DFT results

* hexagonal Se2 Sn1 Zn1 in P6_3mc, no. 186: MVS hole mass (harmonic mean over directions) 0.399 m_e
* ordered PbS0.5Se0.5, two-dimensional crystal, in-plane strain: -0.8%, biaxial: DFT (r2SCAN) (remark: doubtful) hole mass (harmonic mean over directions) 0.206 m_e
* hexagonal Al2 Ba1 Ga2 O7 in P6_3/m, no. 176, under 4.5 GPa pressure: TASK hole mass (harmonic mean over directions) 2.231 m_e
* rhombohedral Ag2 Al1 Cl6 Na1 in R3, no. 146, (10-10) plane strained biaxially by +2.4%, remaining dimensions unchanged: DFT (r2SCAN) hole mass (harmonic mean over directions) 4.553 m_e, mean in-plane stress, positive in tension 1.525 GPa
* tetragonal As1 Ba4 I1 Te2 in I4/mmm, no. 139: DFT (r2SCAN) hole mass (harmonic mean over directions) 0.565 m_e, shear modulus (Hill average) 16.62 GPa, Young's modulus (Hill average) 41.79 GPa, elastic constant C11 70.82 GPa, elastic constant C12 9.16 GPa
* hexagonal As1 Br1 Se1 in P6_3mc, no. 186: PBEsol+D3 hole mass (harmonic mean over directions) 0.640 m_e, shear modulus (Hill average) 20.30 GPa, Young's modulus (Hill average) 51.19 GPa, elastic constant C11 82.98 GPa, elastic constant C12 30.11 GPa
* tetragonal ordered Hf0.75Zr0.25O2 in P-4m2, no. 115: DFT-PBEsol (remark: doubtful) hole mass (harmonic mean over directions) 1.258 m_e
* cubic perovskite BaSiO3 in Pm-3m: WC (remark: doubtful) hole mass (harmonic mean over directions) 0.880 m_e
* monoclinic Cs2 Pb1 S4 Zn2 in C2/m, no. 12, +1.6% (001) biaxial strain: SCAN hole mass (harmonic mean over directions) 1.237 m_e
* monoclinic C6H8Cl2N2Pt in P2/c, no. 13: hybrid DFT (HSE06) (remark: doubtful) hole mass (harmonic mean over directions) 0.668 m_e
* trigonal Ge1 Si5 in P-3m1, no. 164, ε_[0001] = -1%, uniaxial: GFN1-xTB (tight binding) hole mass (harmonic mean over directions) 0.240 m_e, energy relative to the unstrained cell 0.974 meV/atom, uniaxial stress, positive in tension -1.399 GPa
* trigonal Cs1 Fr1 Na1 Sb1 in P-3m1, no. 164: LAK hole mass (harmonic mean over directions) 2.414 m_e
* rhombohedral Li4 Mg1 P2 in R-3m, no. 166: DFT-PBEsol hole mass (harmonic mean over directions) 0.784 m_e
* monoclinic Al4 As1 B2 N4 P1 in Cm, no. 8: r2SCAN+D3(BJ)-ATM hole mass (harmonic mean over directions) 0.401 m_e
* rhombohedral ordered In0.4Al0.6P in R3m, no. 160, +0.75% (10-10) biaxial strain: DFT-PBEsol hole mass (harmonic mean over directions) 0.300 m_e, energy relative to the unstrained cell 1.134 meV/atom, mean in-plane stress, positive in tension 1.096 GPa
* monoclinic Al2 Cl2 S1 Se1 in Pm, no. 6, +2.4% uniaxial deformation along [010], cell otherwise fixed: r2SCAN+D3(BJ) hole mass (harmonic mean over directions) 1.534 m_e, median energy of the optical transitions 8.047 eV, energy relative to the unstrained cell 3.433 meV/atom, uniaxial stress, positive in tension 1.964 GPa
* orthorhombic ordered BaS0.2Se0.8 in Immm, no. 71: DFT-PBEsol hole mass (harmonic mean over directions) 0.479 m_e
* trigonal ordered Ga0.75Al0.25N in P3m1, no. 156, +1.6% uniaxial deformation along [0001], cell otherwise fixed: DFT (r2SCAN) hole mass (harmonic mean over directions) 0.622 m_e, energy relative to the unstrained cell 3.457 meV/atom, uniaxial stress, positive in tension 6.392 GPa
* tetragonal Ba2 O1 Te1 in P4/nmm, no. 129, (001) plane strained biaxially by -3%, remaining dimensions unchanged: DFT (r2SCAN) hole mass (harmonic mean over directions) 0.499 m_e, median energy of the optical transitions 6.053 eV, energy relative to the unstrained cell 22.50 meV/atom, mean in-plane stress, positive in tension -3.802 GPa
* Y2MnS4 in Fd-3m: rSCAN hole mass (harmonic mean over directions) 0.507 m_e, largest spin moment on one atom 4.364 μB
* Ga2AlP3 in Cm, +1% biaxial strain in the (010) plane: WC hole mass (harmonic mean over directions) 0.303 m_e
* monoclinic Ag1 Hg1 O2 P1 S2 in C2, no. 5: SG4 hole mass (harmonic mean over directions) 0.804 m_e
* Li12As2BiP in Imm2, -1.2% uniaxial strain along [010]: DFT-PBEsol (remark: doubtful) hole mass (harmonic mean over directions) 0.393 m_e
* triclinic C26H34N4 in P-1, no. 2, under 3 GPa pressure: r2SCAN+rVV10 hole mass (harmonic mean over directions) 1.242 m_e